Calculated properties

GeSe, sheet | WC | reciprocal of the direction-averaged inverse hole effective mass: 0.111 m0
cubic GeTiO4 in F-43m | DFT-PBE (remark: doubtful) | reciprocal of the direction-averaged inverse hole effective mass: 2.311 m0
rhombohedral NbTaLiCsO6 in R3m | DFT-PBE | reciprocal of the direction-averaged inverse hole effective mass: 1.643 m0
PbAl2TiO6 in P4/mmm, at 5 GPa | DFT-PBE (remark: doubtful) | reciprocal of the direction-averaged inverse hole effective mass: 0.407 m0
tetragonal La2Na2Si3O10 in I4/mmm, under biaxial strain of -2.4% in the (001) plane, other dimensions fixed | DFT-PBEsol | reciprocal of the direction-averaged inverse hole effective mass: 1.235 m0 | strain-induced change in total energy: 18.17 meV atom⁻¹ | half-trace of the in-plane stress tensor (compression negative): -12.15 GPa
monoclinic PbAu2S3 in Cc, [010] axis strained by +1%, remaining dimensions unchanged | optB86b-vdW | reciprocal of the direction-averaged inverse hole effective mass: 0.367 m0
tetragonal lanthanum orthoniobate in P-4m2 | DFT-PBE | reciprocal of the direction-averaged inverse hole effective mass: 8.486 m0
tetragonal MgKAs in P4/nmm, lattice parameters set to KMgSb values | DFT (r2SCAN) (remark: doubtful) | reciprocal of the direction-averaged inverse hole effective mass: 0.889 m0